Computed values

amorphous In-Ga-Zn oxide (In:Ga:Zn = 1:2:1), In atom (neighbours O at 2.13, 2.15, 2.22, 2.36 and 2.64 Å; H at 1.70 Å; nearest metal Zn at 2.87 Å; 1.7 Å from the defect) at interstitial H (charge -1; as H on metal; nearest metals In at 1.7 Å, Ga at 2.5 Å, Ga at 3.1 Å, Ga at 3.1 Å and In at 3.2 Å) by r²SCAN (remark: not checked against measurements; a learned potential made the glass; usually not the lowest form at this charge; without the cell's charged background, about 0.2 eV higher per unit of positive charge; with the core hole its sign may differ) → initial-state In 1s binding-energy shift (relative to its element's mean in the defect-free film) -0.13 eV, initial-state In 1s binding-energy shift (relative to the same atom without the defect) -0.72 eV